Computed values

Formula & Space group & System & Theory & Surface energy σ [J m⁻²] \\
\hline
PtSeTe & P3m1 & (11-20) surface, 9.8 Å film & PET-MAD-S 1.6 (machine-learned potential) & 0.95 \\